First-principles data

formula & space group & system & functional & result \\
\hline
AlHf₂N(112̄0) surface & #166 & slab thickness = 6.3 Å & r2SCAN & nearest-neighbor distance averaged over all atoms 2.314 Å; geometric slab thickness excluding atomic radii 4.787 Å; minimum interatomic distance 2.091 Å \\
Si₄C₃Sn(112̄0) surface & #160 & slab thickness = 6.6 Å & r2SCAN & nearest-neighbor distance averaged over all atoms 1.927 Å; geometric slab thickness excluding atomic radii 6.445 Å; minimum interatomic distance 1.792 Å \\
Pd2GeSi & P4mm & (110) surface, 4.8 Å film & r2SCAN & nearest-neighbor distance averaged over all atoms 2.474 Å; geometric slab thickness excluding atomic radii 2.570 Å; minimum interatomic distance 2.434 Å \\
CaIr2O6 & P-31m & (11-20) surface, 10.5 Å film & r2SCAN & nearest-neighbor distance averaged over all atoms 1.953 Å; geometric slab thickness excluding atomic radii 9.708 Å; minimum interatomic distance 1.793 Å \\
RhMgSi₂(010) surface & #63 & slab thickness = 8.9 Å & r2SCAN & nearest-neighbor distance averaged over all atoms 2.493 Å; geometric slab thickness excluding atomic radii 7.580 Å; minimum interatomic distance 2.448 Å \\
HgSe & #62 & sheet, 2-layer-thick film & HSE06+D3 & nearest-neighbor distance averaged over all atoms 2.563 Å; vertical distance between the top and bottom atoms 7.131 Å; average layer-to-layer distance 4.445 Å \\
La₆SbBi₅(010) surface & #12 & slab thickness = 13.9 Å & r2SCAN & nearest-neighbor distance averaged over all atoms 3.250 Å; geometric slab thickness excluding atomic radii 11.88 Å; minimum interatomic distance 3.154 Å \\
Ta2Ru & P4/mmm & (110) surface, 6.7 Å film & r2SCAN & nearest-neighbor distance averaged over all atoms 2.692 Å; geometric slab thickness excluding atomic radii 4.632 Å; minimum interatomic distance 2.580 Å \\
ordered Ba₀.₅Ca₁.₅Ge(010) surface & #26 & slab thickness = 9.0 Å & HSE06 & nearest-neighbor distance averaged over all atoms 3.068 Å; geometric slab thickness excluding atomic radii 7.391 Å; minimum interatomic distance 3.010 Å \\
Ba₂As(110) surface & #225 & slab thickness = 16.4 Å & r2SCAN & nearest-neighbor distance averaged over all atoms 3.343 Å; geometric slab thickness excluding atomic radii 13.92 Å; minimum interatomic distance 3.322 Å \\
SnPd₅(010) surface & #12 & slab thickness = 8.0 Å & r2SCAN & nearest-neighbor distance averaged over all atoms 2.731 Å; geometric slab thickness excluding atomic radii 5.990 Å; minimum interatomic distance 2.710 Å \\
LaPtAs & P-6m2 & (11-20) surface, 8.7 Å film & r2SCAN & nearest-neighbor distance averaged over all atoms 2.666 Å; geometric slab thickness excluding atomic radii 6.845 Å; minimum interatomic distance 2.480 Å \\
NbZrO₄(001) surface & #12 & slab thickness = 12.8 Å & r2SCAN & nearest-neighbor distance averaged over all atoms 1.948 Å; geometric slab thickness excluding atomic radii 11.01 Å; minimum interatomic distance 1.826 Å \\
Ni₄Nb(001) surface & #74 & slab thickness = 12.2 Å & r2SCAN & nearest-neighbor distance averaged over all atoms 2.423 Å; geometric slab thickness excluding atomic radii 10.88 Å; minimum interatomic distance 2.336 Å \\
CoLa₂Si(112̄0) surface & #160 & slab thickness = 4.0 Å & r2SCAN & nearest-neighbor distance averaged over all atoms 2.360 Å; geometric slab thickness excluding atomic radii 2.589 Å; minimum interatomic distance 2.176 Å \\
TaTiMg(110) surface & #129 & slab thickness = 6.9 Å & r2SCAN & nearest-neighbor distance averaged over all atoms 2.795 Å; geometric slab thickness excluding atomic radii 4.525 Å; minimum interatomic distance 2.650 Å \\
Nb₂HfSi₂ & - & (100) film, thickness ≈ 10 Å, indices referred to the ordered cell, Zr substituted for the outermost Nb & PBEsol & nearest-neighbor distance averaged over all atoms 2.559 Å; vertical distance between the top and bottom atoms 9.152 Å; distance from a substituted site to the nearest host atom in the film 2.674 Å \\
Fe2PtNi & I4/mmm & (100) surface, 7.3 Å film & r2SCAN & nearest-neighbor distance averaged over all atoms 2.539 Å; geometric slab thickness excluding atomic radii 5.561 Å; minimum interatomic distance 2.504 Å \\
InRh₂Mg(110) surface & #225 & slab thickness = 4.4 Å & r2SCAN & nearest-neighbor distance averaged over all atoms 2.667 Å; geometric slab thickness excluding atomic radii 2.674 Å; minimum interatomic distance 2.646 Å \\
Cd5STe4 & R3m & (11-20) surface, 4.5 Å film & r2SCAN & nearest-neighbor distance averaged over all atoms 2.678 Å; geometric slab thickness excluding atomic radii 2.951 Å; minimum interatomic distance 2.471 Å \\
Zn₆RuCa₂(0001) surface & #164 & slab thickness = 5.8 Å & r2SCAN & nearest-neighbor distance averaged over all atoms 2.644 Å; geometric slab thickness excluding atomic radii 3.791 Å; minimum interatomic distance 2.530 Å \\
AlRu₄Ti₅(101) surface & #123 & slab thickness = 12.0 Å & r2SCAN & nearest-neighbor distance averaged over all atoms 2.573 Å; geometric slab thickness excluding atomic radii 11.22 Å; minimum interatomic distance 2.396 Å \\
CuLi₃Cl₄(112̄0) surface & #160 & slab thickness = 7.6 Å & HSE06 & nearest-neighbor distance averaged over all atoms 2.286 Å; geometric slab thickness excluding atomic radii 5.989 Å; minimum interatomic distance 2.252 Å \\
SnZnTi₂(100) surface & #139 & slab thickness = 6.0 Å & r2SCAN & nearest-neighbor distance averaged over all atoms 2.812 Å; geometric slab thickness excluding atomic radii 4.504 Å; minimum interatomic distance 2.793 Å \\
Hf4ZnAlN2 & P-6m2 & (11-20) surface, 4.8 Å film & r2SCAN & nearest-neighbor distance averaged over all atoms 2.267 Å; geometric slab thickness excluding atomic radii 3.160 Å; minimum interatomic distance 2.068 Å \\
VOF2 & Imm2 & sheet, 2 layers & HSE06+D3 & nearest-neighbor distance averaged over all atoms 1.780 Å; vertical distance between the top and bottom atoms 6.870 Å; average layer-to-layer distance 4.430 Å \\
PdRhAs(100) surface & #129 & slab thickness = 5.8 Å & r2SCAN & nearest-neighbor distance averaged over all atoms 2.417 Å; geometric slab thickness excluding atomic radii 4.064 Å; minimum interatomic distance 2.378 Å \\
CdCs₂GeTe₄(100) surface & #121 & slab thickness = 18.0 Å & HSE06 & nearest-neighbor distance averaged over all atoms 2.924 Å; geometric slab thickness excluding atomic radii 16.68 Å; minimum interatomic distance 2.597 Å \\
Rb₃BAs₂(110) surface & #15 & slab thickness = 13.0 Å & HSE06 & nearest-neighbor distance averaged over all atoms 2.591 Å; geometric slab thickness excluding atomic radii 11.36 Å; minimum interatomic distance 1.863 Å \\
Pd₂Eu₅(001) surface & #15 & slab thickness = 3.8 Å & PBEsol & nearest-neighbor distance averaged over all atoms 2.903 Å; geometric slab thickness excluding atomic radii 3.582 Å; minimum interatomic distance 2.847 Å \\
Pd4Bi3 & I4/mmm & (101) surface, 7.0 Å film & PBEsol & nearest-neighbor distance averaged over all atoms 2.777 Å; geometric slab thickness excluding atomic radii 5.380 Å; minimum interatomic distance 2.713 Å \\
ordered In₀.₈Ga₀.₂As(100) surface & #82 & slab thickness = 19.0 Å & r2SCAN & nearest-neighbor distance averaged over all atoms 2.581 Å; geometric slab thickness excluding atomic radii 17.68 Å; minimum interatomic distance 2.460 Å \\